Calculated properties

ZrN (space group Fm-3m), in biaxial tension in (111), equal strains in the plane, free along its normal / r2SCAN meta-GGA / distance between the Zr-N neighbours that the load stretches most (at 10% biaxial strain): 2.401 Å